DFT results

Calculations on the dilute limit of Y doping in SrRh2Ga2 in Fddd, No. 70 with r2SCAN (remark: it replaces Sr) yield an enthalpy of dissolution per solute atom at saturation of 0.68 eV and a volume change of -6.1 Å³ per solute atom.